Computed values

amorphous oxide with a metal composition of In:Ga:Zn = 1:4:1, Ga atom (with a share of the trapped electrons; neighbours O at 1.84, 1.85 and 1.97 Å; nearest metal Ga at 2.46 Å; 1.34 Å from the defect) at an O vacancy (charge 0; the missing O was bonded to 1 In and 2 Ga; nearest metals Ga at 1.3 Å, Ga at 1.6 Å, In at 2.2 Å, In at 3.4 Å and Ga at 3.4 Å); DFT (r2SCAN) (remark: such values missed their lab check; a learned potential made the glass); ⁷¹Ga QCC (C_Q): 27.7 MHz; η<sub>Q</sub>: 0.50
cleavage of the Al–CH3CH(CH2)CH3 bond in adsorbed Al(CH3CH(CH2)CH3)Cl2, yielding AlCl2* + CH3CH(CH2)CH3*, on Al/Rh-terminated RhAl(110); RPBE//rev-vdW-DF2 (remark: an earlier saddle may be higher); reaction barrier measured from the adsorbed reactant: 0.41 eV; E<sub>TS</sub> − E(gas-phase reactant): -0.23 eV
AlN(0001) fully covered by NH<sub>2</sub> and NH<sub>3</sub> in a 3:1 ratio, one per top Al site, reaction N-H* + Ru(EtCp)2 → N-Ru(EtCp)* + EtCpH (Ru(EtCp)2 = bis(ethylcyclopentadienyl)ruthenium), slab cell with a surface area of 1.00 nm²; HSE06-D3(BJ)//r²SCAN+rVV10 (remark: r2SCAN+rVV10 missed its lab check on barriers; a lower path may exist; crowded by its periodic images; the polar slab has an unscreened field); energy barrier with respect to the adsorbed state: 3.73 eV
bilayer of PtSSe (S-Pt-Se from the bottom) on H-MoTe2 in AbA BaC stacking, stacking notation starts at the bottom, capitals mark anions, common in-plane lattice imposed on the layers; rev-vdW-DF2 with spin-orbit coupling (remark: not checked against measurements); valence-band maximum (VBM) at K vs. vacuum above the slab: -4.719 eV; fraction of the VBM state localized on layer 1 from the bottom: 98 %; fraction of the VBM state localized on layer 2 from the bottom: 2 %; CBM at 0.73 of Γ→K vs. vacuum (top surface): -4.399 eV; contribution of layer 1 from the bottom to the conduction band minimum: 7 %; contribution of layer 2 from the bottom to the conduction band minimum: 93 %
clean (100)-oriented tungsten surface, one impact of a neutral 25 eV He atom, θ = 0° from the surface normal, impact parameter b = 0.77 Å (W, top layer) and 1.23 Å (W, depth 1.5 Å), T<sub>slab</sub> = 0 K, depth = 0 at the topmost host atom, negative above; r²SCAN molecular dynamics (remark: one trajectory, not a mean); potential energy change at 12.6 fs: 4.04 eV; potential energy change at 14.6 fs: 3.60 eV; potential energy change at 18.5 fs: 22.54 eV; potential energy change at 20.1 fs: 8.98 eV; potential energy change at 27.5 fs: 5.37 eV; potential energy change at 31.7 fs: 0.90 eV
Si(100)-(2×1), with one H on each dimer atom, surface Si atom (bonded to 3 Si, and to O of the adsorbate; level with the adsorbate-free surface's top heavy atom) beside reacted HCOOH (turned into CH3O2 (with H from the slab, on Si)), coverage 0.85 per nm²; r²SCAN ΔSCF on r²SCAN+rVV10 geometries (remark: other products may be lower); Si 2p3/2 XPS peak position on a binding-energy scale zeroed at the adsorbate-free surface's vacuum level and calibrated with one measured line: 104.73 eV; Si 2p3/2 CLS relative to the substrate component: 0.88 eV; initial-state term of ΔE<sub>B</sub>(Si 2p3/2) relative to the substrate line: 0.53 eV; final-state contribution to the Si 2p3/2 core-level shift relative to the substrate peak: 0.35 eV
amorphous oxide with a metal composition of In:Ga:Zn = 1:3:6, nearest metal to an H on metal at an O vacancy holding two H (charge 0); r²SCAN ΔSCF (remark: not checked against measurements; a learned potential made the glass; some sites include a lasting rearrangement of the glass); avg. ΔBE(Ga 2p) (4 Ga sites, vs. mean Ga BE of the defect-free film): 0.10 eV; Ga 2p CLS (min. of 4 Ga sites, site BE minus average Ga BE in the defect-free film): -0.25 eV; Ga 2p core-level binding energy shift relative to the Ga average in the defect-free film (maximum over 4 sites where the atom is Ga): 0.51 eV; Ga 2p binding energy shift scatter (1σ, 4 sites where the selected atom is Ga): 0.31 eV
the gas-phase dissociative electron attachment e⁻ + Cu(OH)(Me-amd) → Cu(Me-amd)⁻ (rearranged) + OH, Me-amd: N,N'-dimethylacetamidinato; ωB97M-V//ωB97X-D3(BJ) (remark: not checked against measurements; the double hybrid and the other functionals disagree); thermodynamic threshold (T = 0 K): 2.36 eV